| Formula | Space group | System | Functional | Remark | ω_max(Γ) [cm^-1] |
|---|---|---|---|---|---|
| GaAl2B2N5 | No. 160 | (0001) plane strained biaxially by -2.25% | r2SCAN meta-GGA | without LO-TO splitting | 1213 |
| TiV5Al2C4 | No. 156 | - | PET-OMAD-S (machine-learned potential) | without LO-TO splitting | 692 |
| NaLiCuPS4 | I-4 | +1.6% biaxial strain in the (001) plane | r2SCAN meta-GGA | without LO-TO splitting | 521 |
| LiMgPtBi | No. 216 | - | HSE06 hybrid DFT | without LO-TO splitting | 296 |